PET-OMat-S (machine-learned potential) predicts that InNiPtMg (F-43m) (remark: without LO-TO splitting) has an ω_max(Γ) of 261 cm-1.
In experiments on unstrained Bi2O3 (β, tetragonal, P-421c), the band gap is 2.58 eV. DSH gives Bi2O3 (P31c) (-3.6% biaxial strain in the (0001) plane) a calculated lowest direct band-gap energy E_dir of 2.375 eV.